Ti₄TaC₄ (titanium tantalum carbide) in C2/m, no. 12
functional: DFT-r2SCAN
mean surface energy of the equilibrium shape: 2.09 J/m²
share of the equilibrium shape on its main form of face: 64 %
flatness of the equilibrium shape: 1.06
elongation of the equilibrium shape: 1.05
sphericity of the equilibrium shape: 0.83
formation energy of a 5 nm particle: -0.732 eV per atom

NdMn₄Si₂ (neodymium manganese silicide) in P4₂/mnm, no. 136, (110) surface
functional: DFT-r2SCAN
surface energy: 1.60 J/m2

Ca₂Ni₃Si₂ (calcium nickel silicide) in Pmma, no. 51
functional: DFT-r2SCAN
calculated band gap: 0.00 eV

Tl₂P₂S₆ in Immm, no. 71
functional: DFT-r2SCAN
magnetic moment: 0.00 μB/atom